First-principles data

tetragonal Nb2Ti2BaO6 in I4/mmm; HSE06; magnetic moment 0.00 μB per atom
CaGd2O4 in Fd-3m; r²SCAN; free path beyond which half of the heat is carried at 300 K by the Boltzmann equation in r2SCAN 147.0 nm; share of the heat-carrying phonons' scattering that is by four-phonon collisions at 300 K by the Boltzmann equation in r2SCAN 4.0 %